Simulation summary

| formula | symmetry | case | functional | remark | result |
|---|---|---|---|---|---|
| amorphous In-Zn oxide (In:Zn = 1:3) | - | 13 O atoms (those within 4 Å of the defect) at an O vacancy (charge 0; the missing O was bonded to 2 In and 1 Zn; nearest metals Zn at 1.2 Å, In at 1.9 Å, In at 2.1 Å, Zn at 3.2 Å and Zn at 3.4 Å) | DFT (r2SCAN) | not checked against measurements; a learned potential made the glass | mean initial-state O 1s binding-energy shift (relative to the same atoms without the defect) 0.12 eV |
| TaC | Fm-3m | dissolved Sb, rich limits set by the pure elements or spontaneous vacancies, ignoring other compounds | optB86b-vdW on r2SCAN geometries | the same calculation in r2SCAN missed its lab check; may not be converged with the cell's size; this route is in doubt | equilibrium activation energy of diffusion by C vacancies, from its most stable site (Ta-rich) 5.57 eV; equilibrium activation energy of diffusion by C vacancies, from its most stable site (C-rich) 7.35 eV |
| wurtzite GaN | P63mc | As on N's site next to Be on Ga's site, charge +1, atom: N with 1 Be at 1.74 Å, 2 Ga at 2.02 Å and 1 As at 2.22 Å, 1.7 Å from the defect | DFT (r2SCAN) | - | Bader charge of N (ground state) -1.59 e; change in the Bader charge of N (from the perfect crystal) 0.02 e |
| HfSiO4 | I41/amd | vacancy of Hf next to interstitial H, charge -1 | DFT (r2SCAN) | - | Bader charge of O (mean over 2 atoms 3.5 Å from the defect's centre) -1.48 e; Bader charge of Si (one atom 3.6 Å from the defect's centre) 3.18 e; Bader charge of O (one atom 3.7 Å from the defect's centre) -1.48 e; Bader charge of Hf (one atom 3.8 Å from the defect's centre) 2.71 e |